First-principles data

VASP (PBEsol with hybrid band edges) gives Ge grown at 900 °C and doped with Ga to 10^17 cm⁻³ (remark: an upper limit) a log10 of the compensating charge per cm³ of 12.

HSE06 defect energies with mass action gives arsenic-doped WSe₂ with a dopant concentration of 10^18.9 cm⁻³, grown at 1025 °C and anion share 0.25 (remark: an upper limit) a log10 of the compensating charge per cm³ of 12.

VASP (PBEsol) gives CuAlO₂ doped to 10^20.3 cm⁻³ with magnesium and prepared at a growth temperature of 630 °C, a copper share of 1 and an anion share of 0.6 (remark: an upper limit) a log10 of the compensating charge per cm³ of 12.

Our DFT code (r²SCAN) gives niobium-doped WSe₂ with a dopant concentration of 10^20.6 cm⁻³, grown at 800 °C and anion share 0.3 (remark: an upper limit) a log10 of the compensating charge per cm³ of 12.

VASP (PBEsol with hybrid band edges) gives BAs, doped with 10^19 cm⁻³ Be, grown at 900 °C with anion share 0.5 (remark: an upper limit) a log10 of the compensating charge per cm³ of 12.

Our DFT code (r²SCAN) gives beryllium-doped GaP with a dopant concentration of 10^17.3 cm⁻³, grown at 1000 °C and anion share 0.3 (remark: an upper limit) a log10 of the compensating charge per cm³ of 12.

VASP (PBEsol with hybrid band edges) predicts that 4H-SiC, doped with 10^17 cm⁻³ Al, grown at 1400 °C with anion share 1 and 10^−1 bar of hydrogen, annealed at 1200 °C (remark: hydrogen from H2 or its compound with the anion, whichever gives it the lower chemical potential; an upper limit) has a log10 of the compensating charge per cm³ of 12.

Our DFT code (r²SCAN) predicts that hexagonal 4H-SiC with Al at a doping level of 10^17.8 cm⁻³ (growth conditions: 1400 °C, anion share 1) (remark: an upper limit) has a log10 of the compensating charge per cm³ of 12.

VASP (PBEsol) gives tantalum-doped WS₂ with a dopant concentration of 10^17 cm⁻³, grown at 900 °C and anion share 0 (remark: an upper limit) a log10 of the compensating charge per cm³ of 12.

VASP (PBEsol with hybrid band edges) gives SnS, doped with 10^18.3 cm⁻³ Na, grown at 350 °C with anion share 1 (remark: an upper limit) a log10 of the compensating charge per cm³ of 12.

Our DFT code (r²SCAN) predicts that Ga-doped (10^19.8 cm⁻³) GeSi with x_Si = 50% and a growth temperature of 820 °C (remark: an upper limit) has a log10 of the compensating charge per cm³ of 12.

Our DFT code (r²SCAN) predicts that ZnTe, doped with 10^16.15 cm⁻³ As, grown at 800 °C with anion share 0.5 (remark: an upper limit) has a log10 of the compensating charge per cm³ of 12.

VASP (PBEsol) predicts that zinc-doped InAs with a dopant concentration of 10^18.6 cm⁻³, annealed at 375 °C after growth at 400 °C, an anion share of 0.5 and a hydrogen partial pressure of 10^−2.5 bar (remark: an upper limit) has a log10 of the compensating charge per cm³ of 12.

VASP (PBEsol with hybrid band edges) gives InSe with a GaSe content of 20% and cadmium doping of 10^16.7 cm⁻³, for a growth temperature of 650 °C and an anion share of 1 a log10 of the compensating charge per cm³ of 17.1, a log10 of the solubility per cm³ of 17.68 and a supersaturation of -0.270 eV.

Our DFT code (r²SCAN) predicts that sodium-doped SnO with a dopant concentration of 10^18.85 cm⁻³, annealed at 275 °C after growth at 450 °C, an anion share of 1 and a hydrogen partial pressure of 10^−2.5 bar (remark: hydrogen from H2 or its compound with the anion, whichever gives it the lower chemical potential; an upper limit) has a log10 of the compensating charge per cm³ of 12.

VASP (PBEsol with hybrid band edges) predicts that Ge with 10% Si, doped with 10^19.2 cm⁻³ Ga, grown at 900 °C (remark: an upper limit) has a log10 of the compensating charge per cm³ of 12.

Our DFT code (r²SCAN) predicts that GaAs, doped with 10^18.3 cm⁻³ Zn, grown at 550 °C with anion share 0.6 and 10^−1 bar of hydrogen, annealed at 475 °C (remark: an upper limit) has a log10 of the compensating charge per cm³ of 12.

Our DFT code (r²SCAN) predicts that cadmium-doped GaSe with a dopant concentration of 10^16.3 cm⁻³, grown at 575 °C and anion share 0.7 (remark: an upper limit) has a log10 of the compensating charge per cm³ of 12.

Our DFT code (r²SCAN) gives Si–5% Ge alloy with zinc doping of 10^15.4 cm⁻³, grown at 700 °C and a hydrogen partial pressure of 10^0 bar (remark: an upper limit) a log10 of the compensating charge per cm³ of 12.

VASP (PBEsol with hybrid band edges) predicts that SnSe co-doped with 10^18.63 cm⁻³ Na and 10^19.4 cm⁻³ Pb and grown at 300 °C with an anion share of 1 (remark: an upper limit) has a log10 of the compensating charge per cm³ of 12.

VASP (PBEsol) predicts that B-doped diamond (C) with a dopant concentration of 10^20.05 cm⁻³, annealed at 600 °C after growth at 1700 °C and a hydrogen pressure of 10^−1 bar (remark: hydrogen from H2 or its compound with the anion, whichever gives it the lower chemical potential; an upper limit) has a log10 of the compensating charge per cm³ of 12.

HSE06 defect energies in mass-action equilibrium predicts that magnesium-doped CuAlO₂ containing 50 mol% CuGaO₂, with a dopant concentration of 10^19.9 cm⁻³, after growth in 10^−2 bar of hydrogen at 700 °C, copper share 1 and anion share 0.6 followed by annealing at 600 °C (remark: hydrogen from H2 or its compound with the anion, whichever gives it the lower chemical potential; an upper limit) has a log10 of the compensating charge per cm³ of 12.

Our DFT code (r²SCAN) gives ZnTe with a CdTe content of 1% and arsenic doping of 10^17.5 cm⁻³, for a growth temperature of 700 °C and an anion share of 0.5 (remark: an upper limit) a log10 of the compensating charge per cm³ of 12.

Our DFT code (r²SCAN) gives zinc-doped GaAs with a dopant concentration of 10^18.94 cm⁻³, grown at 600 °C and anion share 0.55 (remark: an upper limit) a log10 of the compensating charge per cm³ of 12.